Simulation summary

formula & symmetry & theory & remark & result \\
\hline
O$_{6}$Pb$_{2}$TiZr & R3m, #160 & DFT (PBE) & - & atomic volume 14 Å3/atom \\
LiSbSe$_{2}$ & Cm, #8 & DFT (PBE) & doubtful: the gap is so narrow that the bands may be inverted & harmonic mean of the directional hole effective masses 0.082 m_0 \\